Simulation summary

Crystal	Symmetry	Case	Functional	Remark	Electron work function [eV]	measured
PtSnHfS$_{6}$	-	Pt-site Sb in a sheet, 1 in 4	PBEsol	doubtful	5.71	-
Ga$_{5}$MoSc$_{2}$	I4mm	(100) surface plane, 12.3 Å film	HSE06	-	4.38	-
NiFe$_{4}$	R$\bar{3}$m	(0001) surface plane, 10.0 Å film	r2SCAN+rVV10	-	4.85	-
Zn$_{4}$Rh$_{5}$Si	P4/mmm	(101) surface plane, 8.7 Å film	r²SCAN	-	4.15	-
Co$_{5}$Mo	P$\bar{6}$2m	(10$\bar{1}$0) surface plane, 15.1 Å film	r2SCAN+rVV10	doubtful	4.62	-
Co$_{2}$RuTa	I4/mmm	(100) surface plane, 7.4 Å film	PBEsol	-	4.56	-
Ga$_{4}$Fe$_{4}$Y$_{3}$	I$\bar{4}$3m	(001) surface plane, 3.6 Å film	r²SCAN	-	4.64	-
Pt$_{2}$Sc$_{3}$	-	(10$\bar{1}$0)-cut slab, about 12 Å thick, with Ni for the outermost Pt	LDA	-	3.78	-
ZrNi$_{2}$Ge$_{2}$	P4/nmm	(100) surface plane, 5.7 Å film	r²SCAN	-	4.31	-
AgPt$_{3}$	R$\bar{3}$m	(11$\bar{2}$0) surface plane, 8.3 Å film	r²SCAN	-	4.93	-
AuIrTi	C2/m	(100) surface plane, 17.4 Å film	HSE06	-	4.69	-
MnRb$_{2}$I$_{6}$	Fm$\bar{3}$m	(111) surface plane, 19.2 Å film	WC	doubtful	5.41	-
Sb2SSeTe	-	Ge dopant on a Sb site (Ge_Sb) (site 4 of 6) in a sheet, 1 in 18	optB86b-vdW	doubtful: the cells may differ in a second way, such as a distortion that only some of them made, so their differences needn't come from the stated change	5.67	-
AlGa$_{3}$Ba	I4mm	(100) surface plane, 6.8 Å film	WC	-	3.61	-
CuO	I4/m	(100) surface, 6.8 Å film	r²SCAN	-	4.72	CuO (C2/c): work function = 5.34 eV (photoelectric threshold of semiconductor, surface possibly not fully clean)
In$_{2}$Te	Cmcm	(010) surface plane, 12.9 Å film	HSE06	-	4.48	-
MgYNi2Si2	P-3m1	(10-10) surface, 13.9 Å film	PBEsol	-	4.75	-
MgTiIrGa	F-43m	(110) surface, 15.3 Å film	r2SCAN+D3(BJ)+SOC	-	4.01	-
Al$_{2}$MoTi$_{3}$	P$\bar{3}$m1	(10$\bar{1}$0) surface plane, 7.7 Å film	HSE06	-	4.00	-
VTiZr$_{2}$C$_{4}$	R3m	(11$\bar{2}$0) surface plane, 7.9 Å film	LDA	-	3.90	-
AgAu	P$\bar{3}$m1	(10$\bar{1}$1) surface plane, 9.6 Å film	r2SCAN+rVV10+SOC	-	4.84	-
HfLa$_{4}$As$_{5}$	I4	(110) surface plane, 13.3 Å film	PBEsol	-	2.85	-
Al$_{5}$Ru$_{6}$Nb	Immm	(001) surface plane, 6.4 Å film	r2SCAN+SOC	-	4.68	-
Sr3AgIn	Cmcm	(001) surface, 5.6 Å film	r2SCAN+D3(BJ)-ATM	-	2.74	-